{"formula": "CuAu-ordered AgInSe2", "sg": "#115", "xc": "r2SCAN+D3(BJ)-ATM", "remark": "doubtful: the gap is so narrow that the bands may be inverted", "average electron effective mass [m_0]": 0.04}
{"formula": "MgZn4Te3Se2", "sg": "P1", "xc": "HLE16", "average electron effective mass [m_0]": 0.19}
{"formula": "InGa2B2As5", "sg": "#44", "xc": "DFT-LDA", "average electron effective mass [m_0]": 0.22}
{"formula": "CsKPdH2", "sg": "#107", "xc": "DFT (PBEsol)", "average electron effective mass [m_0]": 0.36}
{"formula": "Mg4SiGeO8", "sg": "#216", "xc": "MGGAC", "average electron effective mass [m_0]": 0.39}
{"formula": "La2OSeF2", "sg": "#166", "xc": "r2SCAN+rVV10", "average electron effective mass [m_0]": 1.41}
{"formula": "Al2NP", "sg": "#26", "xc": "DFT (r2SCAN)", "average electron effective mass [m_0]": 0.26}
{"formula": "Ag2CdZrO4", "sg": "#82", "xc": "optB86b-vdW", "remark": "doubtful: the gap is so narrow that the bands may be inverted", "average electron effective mass [m_0]": 0.45}
{"formula": "SrInAs", "sg": "#156", "xc": "DFT (r2SCAN)", "average electron effective mass [m_0]": 0.26}
{"formula": "BaSrCl4", "sg": "#123", "case": "1/1 superlattice", "xc": "DFT-LDA", "average electron effective mass [m_0]": 0.37}
{"formula": "Li2In2SeS3", "sg": "#5", "xc": "DFT (r2SCAN)", "average electron effective mass [m_0]": 0.30}
{"formula": "NaBeAs", "sg": "#187", "xc": "DFT (r2SCAN)", "remark": "doubtful", "average electron effective mass [m_0]": 0.39}
{"formula": "Sn2Ge4SeTe5", "sg": "#156", "xc": "TASK", "average electron effective mass [m_0]": 0.19}
{"formula": "BAl4As5", "sg": "#82", "xc": "revTPSS", "average electron effective mass [m_0]": 0.31}
{"formula": "Sn4Ge2SeTe5", "sg": "P3m1", "xc": "DFT (r2SCAN)", "average electron effective mass [m_0]": 0.28}
{"formula": "Cs2Cd2BrCl5", "sg": "#8", "xc": "DFT (PBEsol)", "average electron effective mass [m_0]": 0.39}
{"formula": "B5P2AsSb2", "sg": "C2", "xc": "HLE17", "remark": "doubtful", "average electron effective mass [m_0]": 0.33}
{"formula": "ZrRhAs", "sg": "#216", "xc": "DFT (r2SCAN)", "remark": "doubtful", "average electron effective mass [m_0]": 0.39}
{"formula": "B3PAsSb", "sg": "#156", "xc": "DFT (r2SCAN)", "average electron effective mass [m_0]": 0.30}
{"formula": "SrCdSn2O6", "sg": "#146", "xc": "DFT (PBEsol)", "average electron effective mass [m_0]": 0.24}
{"formula": "Cs5AuO2S", "sg": "#123", "xc": "LAK", "average electron effective mass [m_0]": 0.99}
{"formula": "GeSnS2Se2", "sg": "#8", "xc": "DFT-LDA", "remark": "doubtful", "average electron effective mass [m_0]": 0.39}
{"formula": "CaPdH6", "sg": "#166", "xc": "LDA (VWN)", "average electron effective mass [m_0]": 0.34}
{"formula": "BaSrSi", "sg": "#216", "xc": "vdW-DF2", "remark": "doubtful: the gap is so narrow that the bands may be inverted", "average electron effective mass [m_0]": 1.35}
{"formula": "ZrSn2O6", "sg": "#162", "xc": "DFT (PBEsol)", "average electron effective mass [m_0]": 0.38}
{"formula": "NaAuHPS4", "sg": "#1", "xc": "optPBE-vdW", "average electron effective mass [m_0]": 1.19}
{"formula": "CsLiS", "sg": "#187", "xc": "DFT (r2SCAN)", "average electron effective mass [m_0]": 0.36}
{"formula": "ScGa5N6", "sg": "#8", "xc": "DFT (PBEsol)", "average electron effective mass [m_0]": 0.21}
{"formula": "CsRb2InBrCl3", "sg": "#6", "xc": "DFT (PBEsol)", "average electron effective mass [m_0]": 0.67}
{"formula": "Mg2PbSiAs4", "sg": "#82", "xc": "hybrid DFT (HSE06)", "remark": "doubtful", "average electron effective mass [m_0]": 0.33}
{"formula": "Ca5As8", "sg": "#12", "xc": "DFT-LDA", "average electron effective mass [m_0]": 0.35}
{"formula": "Mg2Cd2STe3", "sg": "#8", "xc": "HSEsol", "average electron effective mass [m_0]": 0.17}